DFT results

Q: What does r2SCAN give for phosphorus impurity at the CSL Σ5 (210)[001] symmetric tilt boundary in fcc rhodium (solute on the Rh site 1.2 Å away from the interface plane, boundary area of 0.81 nm² per solute atom) (remark: this method missed its lab check)?
A: The segregation energy from a substitutional site in bulk Rh (negative if bound) is -1.76 eV.